PBEsol run on MnAu6Zn (C2/m, No. 12) finished: magnetic moment = 0.52 μB/atom
r2SCAN run on VFe2Ni5 (I4/mmm) (remark: doubtful) finished: magnetic moment = 0.81 μB/atom
r2SCAN+rVV10 run on Co2Pd3Ni3 (Pm) finished: magnetic moment = 0.90 μB/atom
MS-PBEl run on FePbGe (Ima2) finished: magnetic moment = 0.79 μB/atom
OFR2 run on Fe2Pd7 (P-31m, No. 162), cell parameters taken from Fe2Ni7 finished: magnetic moment = 0.83 μB/atom
HSE12s run on Fe4MnRuPt4Ni2 (P4mm, No. 99) finished: magnetic moment = 1.89 μB/atom
MS2 run on Mn2N (Pnnm, No. 58), biaxial ε∥ = -1%, (001) plane finished: magnetic moment = 1.53 μB/atom
r2SCAN run on YCo2In (P63/mmc, No. 194) finished: magnetic moment = 0.55 μB/atom
v2-sregTM run on CuAgBiF8 (Cm, No. 8) finished: magnetic moment = 0.09 μB/atom
WC run on Cs2NaSmCl6 (Fm-3m, No. 225) finished: magnetic moment = 0.50 μB/atom
r2SCAN+SOC run on Mn3Si (Fm-3m, No. 225), uniaxial [111] strain of -1% finished: magnetic moment = 0.75 μB/atom
LAK run on HfZrVSe6 (P3m1) finished: magnetic moment = 0.22 μB/atom